Computed values

trigonal KLiPdCl₆ in P312 by DFT-PBEsol -> volume per atom 26.2 Å3/atom
trigonal Sn₃GeS₂Se₆ in P3m1, +2.4% strain applied along the [1-100] axis by optB88-vdW -> volume per atom 25.8 Å3/atom